{"formula": "monoclinic Mo2La5O12", "sg": "C2, no. 5", "xc": "r2SCAN+U", "density [g/cm³]": 6.07, "energy above competing phases [meV/atom]": -3}
{"formula": "hexagonal CoTiGe", "sg": "P-62m, no. 189", "xc": "r²SCAN", "density [g/cm³]": 7.27, "energy above competing phases [meV/atom]": -16, "cohesive energy [eV/atom]": 5.00, "states at Fermi level [per eV per atom]": 0.29}
{"formula": "BaV8O16", "sg": "P-1", "xc": "r2SCAN+U", "density [g/cm³]": 4.57, "energy above competing phases [meV/atom]": 5}
{"formula": "hexagonal AlZr2N", "sg": "P63/mmc, no. 194", "xc": "GGA-PBEsol", "density [g/cm³]": 5.77, "energy above competing phases [meV/atom]": 26, "states at Fermi level [per eV per atom]": 0.39}
{"formula": "tetragonal niobium tetratelluride", "sg": "P4/ncc, no. 130", "xc": "r2SCAN+rVV10", "density [g/cm³]": 6.75, "energy above competing phases [meV/atom]": -28, "cohesive energy [eV/atom]": 3.74, "states at Fermi level [per eV per atom]": 0.15}
{"formula": "monoclinic sodium tellurate dihydrate", "sg": "C2/c, no. 15", "xc": "r2SCAN+rVV10", "density [g/cm³]": 3.48, "energy above competing phases [meV/atom]": -29, "cohesive energy [eV/atom]": 3.79}
{"formula": "spinel MgDy2S4", "xc": "r²SCAN", "density [g/cm³]": 4.60, "energy above competing phases [meV/atom]": 12, "experiment": "MgDy2S4 (MnY2S4 type, Cmc21): density 5.26 g/cm³ (X-ray)"}
{"formula": "HfTi2N2", "sg": "R-3m", "xc": "r²SCAN", "density [g/cm³]": 8.28, "energy above competing phases [meV/atom]": 63, "cohesive energy [eV/atom]": 6.67, "states at Fermi level [per eV per atom]": 0.32}
{"formula": "cubic GaNbCo2", "sg": "Fm-3m, no. 225", "xc": "r²SCAN", "density [g/cm³]": 8.96, "energy above competing phases [meV/atom]": -117, "cohesive energy [eV/atom]": 5.03, "states at Fermi level [per eV per atom]": 0.20}
{"formula": "ScPd4Al3", "sg": "R-3m", "xc": "r²SCAN", "density [g/cm³]": 7.59, "energy above competing phases [meV/atom]": 29, "cohesive energy [eV/atom]": 4.82, "states at Fermi level [per eV per atom]": 0.39}
{"formula": "hexagonal Ti3C2As", "sg": "P63/mmc, no. 194", "xc": "r²SCAN", "density [g/cm³]": 5.51, "energy above competing phases [meV/atom]": -6, "cohesive energy [eV/atom]": 6.36, "states at Fermi level [per eV per atom]": 0.57}
{"formula": "monoclinic Co3Li4Sb5O16", "sg": "Cm, no. 8", "xc": "r2SCAN+U+rVV10", "density [g/cm³]": 5.32, "energy above competing phases [meV/atom]": 75}
{"formula": "Ag2MgGeTe4", "sg": "I-4", "xc": "r2SCAN+rVV10", "density [g/cm³]": 5.44, "energy above competing phases [meV/atom]": 26, "cohesive energy [eV/atom]": 3.07}
{"formula": "cubic BeCd3Te4", "sg": "P-43m, no. 215", "xc": "r2SCAN+rVV10", "density [g/cm³]": 5.71, "energy above competing phases [meV/atom]": 30, "cohesive energy [eV/atom]": 2.71}
{"formula": "tetragonal AlMg3Sc4", "sg": "P4/mmm, no. 123", "xc": "r²SCAN", "density [g/cm³]": 2.62, "energy above competing phases [meV/atom]": 15, "cohesive energy [eV/atom]": 3.26, "states at Fermi level [per eV per atom]": 0.74}
{"formula": "rhombohedral FeCuBi2O6", "sg": "R3, no. 146", "xc": "r2SCAN+U", "density [g/cm³]": 8.70, "energy above competing phases [meV/atom]": 40}